According to r²SCAN, K3Ca3IO8 (R-3m) has a V/N of 16.8 Å³ per atom.
At the r²SCAN level, MgNi2Ga3 (Cmcm) shows a V/N of 14.9 Å³ per atom.
At the r2SCAN+rVV10 level, CaH2Cl6 (C2/c) shows a V/N of 25.1 Å³ per atom.
At the r2SCAN+rVV10 level, Fr3Sn2Br9 (P-3m1) shows a V/N of 36.1 Å³ per atom.
At the r2SCAN+rVV10 level, Ra2Zn2Sb2O (P63/mmc) shows a V/N of 27.6 Å³ per atom.
According to r²SCAN, NbW (P4/nmm) has a V/N of 16.8 Å³ per atom.
At the r²SCAN level, Y3Ag4Si4 (Immm) shows a V/N of 19.8 Å³ per atom.
At the r²SCAN level, Eu2SiO4(CO3) (P-1) shows a V/N of 11.9 Å³ per atom.
According to r²SCAN, Hf3CuZn8 (R3m) has a V/N of 15.5 Å³ per atom.
At the r2SCAN+U level, Cu3FeO6 (Cmmm) shows a V/N of 9.9 Å³ per atom.
At the r2SCAN+rVV10 level, Cs3Ac2US6 (C2/m) shows a V/N of 33.3 Å³ per atom.
At the r²SCAN level, ZrTi5C3 (C2/m) shows a V/N of 13.8 Å³ per atom.
According to r²SCAN, Rh2ZrIn (I4/mmm) has a V/N of 16.9 Å³ per atom.
At the r²SCAN level, FeCo5 (C2/m) shows a V/N of 11.0 Å³ per atom.
According to r²SCAN, ScSeS (P2_1) has a V/N of 20.9 Å³ per atom.
According to r2SCAN+rVV10, MgHg2S3 (Imm2) has a V/N of 24.5 Å³ per atom.
According to r2SCAN+rVV10, NaBiHgCl6 (P-31c) has a V/N of 27.2 Å³ per atom.
According to r2SCAN+U, BaLuCo4O7 (Cc) has a V/N of 13.4 Å³ per atom.
At the r2SCAN+rVV10 level, C7H12AlBCl6N2 (P21) shows a V/N of 13.1 Å³ per atom.
At the r²SCAN level, Mg5Rh2ZnIn2 (P4/mbm) shows a V/N of 18.9 Å³ per atom.
At the r²SCAN level, LaWGe3 (P6_3/mmc) shows a V/N of 19.8 Å³ per atom.
At the r2SCAN+rVV10 level, BP2H5 (P1) shows a V/N of 11.2 Å³ per atom.
At the r²SCAN level, FePt5 (Amm2) shows a V/N of 15.0 Å³ per atom.
At the r²SCAN level, Au8Zn3In2 (Cmmm) shows a V/N of 19.2 Å³ per atom.
According to r2SCAN+rVV10, YScH2Br4 (P-6m2) has a V/N of 20.7 Å³ per atom.
At the r2SCAN+rVV10 level, La7ZnP2 (Pmc2_1) shows a V/N of 30.1 Å³ per atom.
According to r2SCAN+rVV10, Cs2PuBr4Cl2 (C2/m) has a V/N of 34.7 Å³ per atom.
At the r²SCAN level, CaAg6Ga6 (Immm) shows a V/N of 17.8 Å³ per atom.
According to r²SCAN, AgScS2 (R-3m) has a V/N of 23.0 Å³ per atom.
According to r²SCAN, Tl2CeF6 (Immm) has a V/N of 18.6 Å³ per atom.
At the r²SCAN level, SrZnGaAl2 (I4mm) shows a V/N of 20.5 Å³ per atom.
According to r²SCAN, SrTiN2 (P4/nmm) has a V/N of 14.5 Å³ per atom.